DFT results

InAlB2P4 (space group Pmm2) by r²SCAN => softest optical mode frequency at q = 0 (negative if unstable) 92.74 1/cm